wurtzite ZnO with Mn on 16.7% of the cation sites, stress-free, one quasi-random Zn40Mn8O48 cell by HSE06 hybrid DFT (remark: the same calculation in r2SCAN+rVV10 missed its lab check) -> ε_∞,⊥ 3.78, high-frequency relative permittivity ε_∞ along c 3.84